Pt4Ni5 (space group I4/mmm), +0.8% biaxial strain in the (001) plane by DFT (PBEsol) → strain normal to the (001) plane -0.973 %